First-principles data

crystal, symmetry, system, theory, remark, result
WPt5, Cmmm, "neutral Pt vacancy (site 2 of 3), 36-atom cell", MS0, -, average DOS within approximately ±0.4 eV of the Fermi level 0.832 states/eV per atom
LiTlCl₄, #12, "nanosheet, layer count 1", HSE06+D3, -, computed Eg 3.67 eV
Pd₁₃In₃, #38, "neutral Pd-site vacancy (V_Pd) (site 4 of 7), supercell size: 32 atoms", HISS, -, average DOS within approximately ±0.4 eV of the Fermi level 0.400 states/eV per atom
MnAu₂Ag, #119, "(100) surface plane, t_film = 8.0 Å", LDA, -, total magnetic moment per atom 1.08 μB/atom
bismuth orthoniobate, #2, -, TM, doubtful: it includes the strain energy of another functional's geometry, formation enthalpy -2.23 eV atom⁻¹
Ti4FeNi, P4/mmm, -, r²SCAN+rVV10, -, formation enthalpy -0.20 eV atom⁻¹
HfPt₄S₂Se₈, -, "substitutional Br impurity at the Se site (Br_Se) (site 6 of 8) in a sheet, on 1 of 16 sublattice sites", HSE06, -, computed energy of the lowest unoccupied state relative to the highest occupied state 0.000 eV
Mg₃Y₂Au₄, -, "thin film exposing the (10-10) face, thickness: approx. 8 Å, indexing: ordered cell, substitution: Cu for outermost Au", r²SCAN, -, average DOS within approximately ±0.2 eV of the Fermi level 0.484 states/eV per atom
AlIrCo₄, #216, -, revTPSS, -, total magnetic moment per atom 1.16 μB/atom
Y16Sc3Al5O36, P1, -, MACE-MPA-0+D3(BJ) (machine-learned potential), -, polycrystalline shear modulus in the Voigt-Reuss-Hill approximation 55.42 GPa; polycrystalline Young's modulus (Hill) 143.8 GPa; frequency of the highest optical mode at Γ in the computed cell 857.8 cm-1; alloy formation enthalpy from the P21/c parent compounds Y₄Al₂O₉ and Y₄Sc₂O₉ 14.83 meV/atom; VRH Poisson's ratio 0.297; longitudinal sound speed in the polycrystalline material 6.573 km/s
A15 V₃Pd, -, "substitutional Si impurity at the vanadium site (Si_V), on 1 of 24 sublattice sites", HSE06, -, average DOS within approximately ±0.4 eV of the Fermi level 0.781 states/eV per atom
Hf3Si2, P4/mbm, "Mo substituting for Si, 1 in 12", AM05, doubtful: it includes the strain energy of another functional's geometry, ΔE_sub 3.65 eV
Hf₉Zr₃N₅F, #1, far configuration, r²SCAN, -, average DOS within approximately ±0.4 eV of the Fermi level 0.522 states/eV per atom
Sc₂Ti₂Cu₈InGa₃, #139, -, PET-OMat-S (machine-learned potential), -, bulk modulus 91 GPa
PtCoO₂, #166, "substitutional Te impurity at the Co site (Te_Co), on 1 of 7 sublattice sites", PBEsol, -, average DOS within approximately ±0.4 eV of the Fermi level 0.490 states/eV per atom
NaLi₄NBr₂, #166, -, MACE-MPA-0 (machine-learned potential), without LO-TO splitting, highest-frequency Γ mode without LO–TO splitting 669 cm-1